Simulation summary

monoclinic MoW3S4O4 in Pm; PET-OMAD-S+D3(BJ) (machine-learned potential); compression modulus: 71 GPa
cubic FeAl intermetallic in Pm-3m; HSE (remark: doubtful: the run may have ended in a false, metastable or unconverged electronic or spin state); total magnetic moment per atom: 0.39 μB/atom
trigonal Nb2Ta2CN in P3m1, (11-20) plane strained biaxially by -1%; PET-OMat-S (machine-learned potential); E_strain: 4.003 meV atom⁻¹; mean biaxial stress (tension positive): -4.629 GPa
orthorhombic Sn3RhIr2Mn3Ti3 in Imm2; HSE; ΔH_mix relative to TiMnRhSn (F-43m) and TiMnIrSn (F-43m): -0.377 meV atom⁻¹
rhombohedral Sr2GeI6 in R-3m; rVV10; lowest zone-centre optic mode frequency (negative when imaginary): 13.50 1/cm
orthorhombic AgYSrSSe2 in Cmcm, in the BaYAgSSe2 lattice; DD-RSH-CAM; theoretical minimum direct band gap: 3.189 eV
rhombohedral YTa3Al8 intermetallic in R3m, in the YZr3Al8 lattice; SOGGA; DOS within ~0.4 eV of E_F: 0.512 states/eV per atom
trigonal Pb4SSeTe2 in P3m1; DFT-LDA; formation energy: -0.27 eV atom⁻¹
Au3AgNi2 in P4/mmm; EAM (force field); VRH shear modulus G: 37.05 GPa; E_Hill: 102.2 GPa; c11: 202.9 GPa; c12: 101.2 GPa; c13: 128.4 GPa; c33: 149.3 GPa
Mg3Pd2Ag3 in P-62m; AM05; DOS within ~0.2 eV of E_F: 0.327 states/eV per atom
tetragonal Sc2PdAg intermetallic in P4/mmm; vdW-DF-cx; V/N: 18.3 Å³/atom
cubic manganese cobalt germanide (MnCo2Ge) in Fm-3m; OFR2; DOS within ~0.2 eV of E_F: 0.317 states/eV per atom; Fermi velocity averaged over the Fermi surface: 5.133 10⁵ m/s; DOS spin polarization near E_F: 97.56 %; largest local spin magnetic moment μ_spin: 3.077 Bohr magnetons [measured: ordered moment 3.6 μB (L21, for Mn)]
orthorhombic cadmium tin oxide (CdSnO3) in Cmcm; SevenNet-0 (machine-learned potential); lowest zone-centre optic mode frequency (negative when imaginary): 62.74 1/cm
monoclinic magnesium niobium oxide (Mg3Nb2O8) in C2/m; r²SCAN; theoretical band-gap energy: 4.82 eV
tetragonal Ti4CN2 in I4/mmm; r²SCAN+SOC; DOS within ~0.2 eV of E_F: 0.586 states/eV per atom
TiAl3-type Pd3Ta, (001) plane strained biaxially by +3%; CHGNet 0.3.0 (machine-learned potential) (remark: without LO-TO splitting); highest Γ-point phonon frequency: 156 1/cm